## 1T-HfTe2 (space group P-3m1)
r2SCAN+rVV10 results
E_form: -0.98 eV/atom

## Cu2Cd0.2Zn0.8GeTe4 (space group I-42m), randomly substituted solid solution
r2SCAN+rVV10 results
E_form: -0.20 eV/atom

## Sc1.5Ti1.5InN (space group Pm-3m), random alloy
DFT (r2SCAN) results
E_form: -1.09 eV/atom

## Cl3FNp (space group C2/m)
r2SCAN+rVV10 results
E_form: -2.60 eV/atom

## Cr0.5Mo1.5B (space group I4/mcm), randomly substituted solid solution
DFT (r2SCAN) results
remark: The cell didn't keep the structure that is given, since the atoms of one kind of site moved 0.13 Å together, so its values are those of a distorted form
E_form: -0.26 eV/atom

## Sc1.958Al0.042O3 (space group Ia-3), random alloy
DFT (r2SCAN) results
E_form: -3.84 eV/atom

## Zn0.889Mg0.111Te (space group F-43m), randomly substituted solid solution
r2SCAN+rVV10 results
E_form: -0.58 eV/atom

## La0.25Ce0.75Fe2P2 (space group I4/mmm), randomly substituted solid solution
DFT (r2SCAN) results
E_form: -0.88 eV/atom

## Ru0.767Ni0.233Al (space group Pm-3m), randomly substituted solid solution
DFT (r2SCAN) results
E_form: -0.74 eV/atom

## LaMnO6SnSr (space group P1)
r2SCAN+U results
E_form: -2.76 eV/atom

## Al0.933Mn0.067As (space group F-43m), random alloy
DFT (r2SCAN) results
E_form: -0.58 eV/atom

## Zn0.5Ni0.5CO3 (space group R-3c), randomly substituted solid solution
r2SCAN+U results
E_form: -1.58 eV/atom

## La0.5Sc0.5Pd3 (space group Pm-3m), randomly substituted solid solution
DFT (r2SCAN) results
E_form: -0.83 eV/atom

## B6Ba2O12Zn (space group P-1)
DFT (r2SCAN) results
E_form: -2.72 eV/atom

## Zr0.75Hf0.25Se3 (space group P21/m), randomly substituted solid solution
r2SCAN+rVV10 results
E_form: -1.23 eV/atom

## ZnSi0.25Sn0.75As2 (space group I-42d), randomly substituted solid solution
r2SCAN+rVV10 results
E_form: -0.24 eV/atom

## TaV2O6 (space group P42/mnm)
DFT (r2SCAN) results
E_form: -2.83 eV/atom

## Pd2Si0.762As0.238 (space group P-62m), randomly substituted solid solution
DFT (r2SCAN) results
E_form: -0.61 eV/atom

## AlMnSc (space group Imma)
DFT (r2SCAN) results
E_form: -0.40 eV/atom

## C5Ti6 (space group C2/m)
DFT (r2SCAN) results
E_form: -0.98 eV/atom

## Cd0.864Ge0.136Se (space group P63mc), random alloy
r2SCAN+rVV10 results
E_form: -0.60 eV/atom

## Cd3Cl8Sn (space group R-3m)
r2SCAN+rVV10 results
E_form: -1.34 eV/atom

## Cd3Se4Zn (space group P-43m)
r2SCAN+rVV10 results
E_form: -0.74 eV/atom

## Sc0.208In1.792O3 (space group Ia-3), randomly substituted solid solution
DFT (r2SCAN) results
E_form: -2.05 eV/atom

## AlBa (space group P63/mmc)
r2SCAN+rVV10 results
E_form: -0.24 eV/atom

## SrPb2O2Cl2 (space group C2/m)
r2SCAN+rVV10 results
E_form: -1.95 eV/atom

## ZnSi0.375Ge0.625P2 (space group I-42d), randomly substituted solid solution
DFT (r2SCAN) results
E_form: -0.33 eV/atom

## NbCoRuPt (space group Pmmm)
DFT (r2SCAN) results
E_form: -0.38 eV/atom

## Ti0.75Zr0.25Si (space group Pnma), randomly substituted solid solution
DFT (r2SCAN) results
E_form: -0.81 eV/atom

## NbO5V (space group Pnma)
DFT (r2SCAN) results
E_form: -2.72 eV/atom

## Sc2(SeO3)2(SeO4) (space group P21/c)
DFT (r2SCAN) results
E_form: -1.84 eV/atom

## Zn0.743Cd0.257Se (space group F-43m), randomly substituted solid solution
r2SCAN+rVV10 results
E_form: -0.79 eV/atom